compound & space group & case & functional & result \\
\hline
ordered W0.375Mo0.625 & Im-3m, No. 229 & - & DFT (r2SCAN) & volumetric mass density 13.54 g/cm3; avg. NN distance rNN 2.738 angstrom; unit cell dimension a 6.324 angstrom; mean distance between the tungsten site and the 8 closest atoms 2.738 angstrom \\
lanthanum nickel nitride LaNiN & P4_2/mmc, No. 131 & - & BEEF-vdW & formation energy -0.85 eV per atom \\
B1 Mg3 N3 & P4/mmm, No. 123 & started as P4/mmm & AM05 & lowest optical phonon frequency at Γ (imaginary shown as negative) 145.7 cm⁻¹ \\
Cd2Zn2S3Se & Pmm2 & - & mBJ & me* 0.24 m_0 \\